Calculated properties

Cu2FeSnSe4 (I-42m) (at 300 K) was studied in r2SCAN, where its frequency below which heat is carried (50%) equals 30 cm-1 and its frequency below which heat is carried (90%) equals 71 cm-1. CrMoS4 (No. 187) (300 K) was studied in r²SCAN+rVV10, where its frequency below which heat is carried (50%) equals 99 cm-1 and its frequency below which heat is carried (90%) equals 173 cm-1. La4FeOS6 (No. 8) (300 K) was studied in r2SCAN, where its frequency below which heat is carried (50%) equals 32 cm-1 and its frequency below which heat is carried (90%) equals 134 cm-1. Within r2SCAN, ScUS3 (No. 63) (600 K) is found to have a frequency below which heat is carried (50%) of 56 cm-1 and a frequency below which heat is carried (90%) of 204 cm-1.